DFT results

[PET-OMat-S (machine-learned potential)] Si2GeO6 (C222), +1.6% biaxial strain in the (001) plane: energy relative to the unstrained cell = 2.833 meV/atom, mean in-plane stress, positive in tension = 1.903 GPa
[PET-MAD-S 1.6 (machine-learned potential)] monoclinic TiO (C2/m), -1% biaxial strain in the (001) plane: energy relative to the unstrained cell = 2.836 meV/atom, mean in-plane stress, positive in tension = -4.295 GPa